Simulation summary

Calculations on Ag2Mn2TaS6 [C2/m] with r²SCAN yield a sizes of spin moments (with spin-orbit coupling, Mn) of 3.97 μB.